DFT results

Within HSE06, the (100) surface of Sc4FeCo3 in I4/mmm (4.3 Å film) is found to have a work function of 3.41 eV.

a rhombohedral Ta-Zn compound Ta$_{6}$Zn$_{7}$(10$\bar{1}$1) slab in R$\bar{3}$m (12.8 Å film) was studied in N12, where its work function equals 3.76 eV.

Within r²SCAN+SOC, the (010) surface of IrPtGe2 in P21/m (5.5 Å film) is found to have a work function of 4.79 eV.

Within SG4, an orthorhombic Ba-Mg-In compound Ba$_{6}$Mg$_{2}$In(100) slab in Fmmm (12.1 Å film) is found to have a work function of 2.46 eV.

A (110)-oriented film of Sc-Ni compound ScNi (about 9 Å thick) was studied in BEEF-vdW, where its work function equals 3.60 eV.

The (100) surface of ScNiAlN in P4/nmm (6.6 Å film) was studied in PBEsol, where its work function equals 3.68 eV.

Within MGGAC, a hexagonal Sr-Pt-Ga compound SrPtGa(11$\bar{2}$0) slab in P$\bar{6}$m2 (10.8 Å film) is found to have a work function of 3.35 eV.

a tetragonal Sc-Pd-Au-Ag compound ScPdAuAg(100) slab in I$\bar{4}$m2 (6.0 Å film) was studied in PBEsol, where its work function equals 4.23 eV.